DFT results

compound & theory & remark & segregation energy from its most stable site in bulk Mo (negative if bound) [eV] \\
\hline
Mg diffusion along the bcc Mo Σ5[001](310) STGB & RPBE & the same calculation in r2SCAN missed its lab check & -0.22 \\